| compound | symmetry | theory | remark | modulus of rigidity (Hill average) [GPa] | Young's modulus E in the Hill approximation [GPa] | Voigt-Reuss-Hill Poisson ratio ν_VRH | longitudinal sound velocity vl (polycrystalline) [km/s] | speed of sound (shear waves, polycrystal) [km/s] | Debye temperature ΘD from the average sound velocity [K] |
|---|---|---|---|---|---|---|---|---|---|
| cubic Au₃V | Pm-3m, No. 221 | DFT-LDA | doubtful | 25.62 | 73.37 | 0.432 | 3.621 | 1.254 | 167.2 |
| orthorhombic NbTiHfCo₆Si₆ | Fmm2, No. 42 | PET-OMat-S (machine-learned potential) | - | 90.86 | 234.5 | 0.291 | 6.564 | 3.566 | 503.3 |